Simulation summary

| formula | symmetry | measured | method | remark | formation energy [eV/atom] |
|---|---|---|---|---|---|
| cobalt palladium platinum selenide CoPd₂PtSe₆ | R3̄, No. 148 | - | DFT-PBEsol | - | -0.3 |
| Hf2NbWC4 | C2/m | - | DFT (LDA) | doubtful: it includes the strain energy of another functional's geometry | -0.7 |
| ruthenium germanide RuGe₂ | C2/m, No. 12 | - | DFT-PBEsol | - | -0.3 |
| Au₃Mg₄ intermetallic | I4/mmm, No. 139 | - | DFT (LDA) | doubtful: it includes the strain energy of another functional's geometry | -0.4 |
| Pb₂Sn₂STe₃ | Pmmm, No. 47 | - | DFT-r2SCAN | - | -0.4 |
| zirconium tin selenide ZrSn₂Se₆ | P3̄1m, No. 162 | - | MS-PBEl | doubtful: it includes the strain energy of another functional's geometry | -0.6 |
| calcium zirconium nitride CaZrN₂ | R3̄m, No. 166 | - | DFT-HSE06 | - | -1.6 |
| B2PN | Amm2 | - | RPA@r²SCAN | - | -0.3 |
| IrNi3Cu6Al2 | P3m1 | - | DFT-HSE06 | doubtful: it includes the strain energy of another functional's geometry | -0.1 |
| lead cadmium zinc selenide Pb₂CdZnSe₄ | Pm, No. 6 | - | DFT-r2SCAN | - | -0.6 |
| Hf₂WSi₃C₆ | P3m1, No. 156 | - | DFT-r2SCAN | - | -0.1 |
| InAgSe2 | P-421m | InAgSe2 (I-42d): formation enthalpy = -241.8 kJ/mol | DFT (LDA) | doubtful: it includes the strain energy of another functional's geometry | -0.3 |